cubic SbRh3 (No. 221) (+2.4% biaxial strain in the (001) plane) was studied in OFR2, where its atomic volume equals 15 A^3/atom. HfTaIn4 (P4/mmm) (+1% biaxial strain in the (001) plane) was studied in r²SCAN (remark: without LO-TO splitting), where its ω_max(Γ) equals 168 cm^-1. Within r²SCAN, orthorhombic CaZn5O6 (No. 21) (remark: without LO-TO splitting) is found to have an ω_max(Γ) of 552 cm^-1. Within M06-2X, Ba2MgS3 (P-3m1) is found to have a theoretical band-gap energy of 5.0 eV. trigonal Ti2CN4 (No. 164) was studied in PET-OMAD-S (machine-learned potential), where its single-crystal elastic constant C11 equals 217.2 GPa, its single-crystal elastic constant C12 equals 183.2 GPa, its single-crystal elastic constant C13 equals 132.4 GPa, its single-crystal elastic constant C33 equals 343.8 GPa and its single-crystal elastic constant C44 equals -11.15 GPa. Within PBEsol+SOC, orthorhombic WRuCoNi (No. 47) (+3% biaxial strain in the (001) plane) is found to have a DOS near E_F (about ±0.2 eV) of 0.843 states/eV per atom, a maximum site-projected spin moment of 0.573 μ_B and a maximum absolute m_orb over all atomic sites of 0.037 μ_B. Within r²SCAN, Mg2CdZn2Se5 (R3m) (+1.5% biaxial strain in the (0001) plane) is found to have a strain energy per atom of 3.540 meV per atom and an average in-plane stress (tensile positive) of 1.468 GPa. orthorhombic RbAg2H3 (No. 71) was studied in GGA-PBEsol, where its atomic volume equals 14 A^3/atom. TiNbRu2 (Fm-3m) was studied in DFT-LDA, where its formation energy from the elements equals -0.5 eV atom⁻¹. orthorhombic InVO4 (indium orthovanadate) (No. 63) (+0.8% uniaxial strain along [100]) was studied in DD-r²SCANH, where its theoretical minimum direct energy gap equals 5.855 eV. rhombohedral NaSe (disodium diselenide) (No. 160) was studied in HSE, where its atomic volume equals 26 A^3/atom. rhombohedral In2Al3N5 (No. 166) was studied in r²SCAN, where its lattice parameter a equals 3.031 angstrom, its lattice parameter c equals 37.67 angstrom, its mass density equals 6.327 g/cm3, its average nearest-neighbour interatomic distance equals 2.114 angstrom, its shortest In–X distance (X in the first shell) equals 2.276 angstrom and its longest In–X distance (X = first-shell neighbor) equals 2.277 angstrom. tetragonal NbAg2Cu (No. 123) (on the lattice of NbRu2Cu) was studied in GGA-PBEsol, where its DOS near E_F (about ±0.2 eV) equals 1.569 states/eV per atom, its mean Fermi velocity ⟨v_F⟩ equals 2.075 10⁵ m/s, its spin polarization near the Fermi level equals -7.42 %, its maximum site-projected spin moment equals 0.722 μ_B, its direction-averaged ω_p equals 4.642 eV and its intraband plasma frequency ω_p (E ∥ ab) equals 4.360 eV. Within DD-r²SCANH, pyroxene-type BiGaO3 is found to have a theoretical minimum direct energy gap of 3.874 eV. Au2Ag3In (P-6m2) was studied in HSE, where its atomic volume equals 19 A^3/atom. Within HSE, NaLa2TaO6 (P21/c) (+2.25% shear strain between [010] and [100]) (remark: without LO-TO splitting) is found to have an ω_max(Γ) of 751 cm^-1.